formula & symmetry & case & theory & remark & density of states at the Fermi level [states/(eV atom)] \\
\hline
Al$_{2}$Ti & Cmmm, no. 65 & randomly placed Al vacancies, concentration 9% on the aluminum sublattice, 6.2 per 100 sites overall & LDA on PBEsol geometries & - & 0.66 \\
CoSi2 & Fm-3m & free-standing 1.74 nm thick (111) film, 17 atomic layers, both faces Si-terminated and cut 1.53 Å above the next Si layer & RPBE on rescaled r²SCAN geometries & - & 0.357 \\
Ru & P6$_{3}$/mmc, no. 194 & randomly placed interstitial C atoms, N$_{defects}$/N$_{sites}$ = 6.2/100 & r²SCAN on PBEsol geometries & - & 0.75 \\
Ta & Im$\bar{3}$m, no. 229 & free-standing 3.04 nm thick (110) film, 13-layer slab & r²SCAN & a lower magnetic state may have been missed & 1.18 \\